Crystal, Case, Functional, Remark, (+1/0) charge transition level above the VBM of GaN [eV], E_CBM(GaN) − ε(+1/0) [eV], "ε(+1/0) − E_VBM, a-HfO2 [eV]", "Trap depth below the conduction band of amorphous HfO2, +1/0 transition [eV]"
interstitial H atom near the interface of HfO2 with GaN(0001), "z = 0.1 Å into the GaN from interface 2, GaN N face (000-1) against HfO2, coordination 1 N (q = +1) and 2 Hf (q = -1)", HSE06 hybrid DFT, "one site in one model; one charge is only metastable; the H stays a proton, with its electrons on the stack's own atoms; this method missed its lab check", 3.83, -0.62, 4.52, 1.04